Simulation summary

With r2SCAN, we obtain for Zn substituting for Hg (next to 4 Te) in Cd2HgSeTe2 (P3m1) (12.5% Zn) a lattice constant a of 4.537 Å, a lattice constant c of 22.14 Å, a mean distance from the doped site to its 4 nearest neighbours of 2.665 Å and a change in volume per atom of -0.910 %.

With HISS, we obtain for the monoclinic Cd₂Mn₃O₈ (110) surface (C2/m, No. 12) (5.0-Å-thick slab) (remark: not the ground state) an ionization energy of 7.5 eV.

Calculations on the orthorhombic In₂GaAl₂As₅ (010) surface (Imm2, No. 44) (4.1-Å-thick slab) with LDA (remark: doubtful: it includes the strain energy of another functional's geometry) yield a surface energy of 0.7 J/m2.

Calculations on the tetragonal FeCu₈ (001) surface (I4/mmm, No. 139) (7.1-Å-thick slab) with vdW-DF2 (remark: not the ground state) yield a work function of 4.9 eV.